DFT results

Within revTPSS, VMo3 (Fm-3m) (at 5 GPa) is found to have a density of states within about 0.2 eV of the Fermi level of 0.527 states/eV per atom and a mean Fermi velocity of 6.559 10⁵ m/s.
Within MACE-MPA-0 (machine-learned potential), Fe3CoN4 (Pc, No. 7) is found to have a lowest optical phonon at the zone centre (negative if imaginary) of 31.43 cm⁻¹.
Within DFT-LDA, Mg2Zn2SSe3 (P3m1, No. 156) is found to have a computed smallest direct gap of 1.768 eV.
AlScLi2O4 (R-3m, No. 166) was studied in r2SCAN meta-GGA, where its hole mass (harmonic mean over directions) equals 1.100 m_e.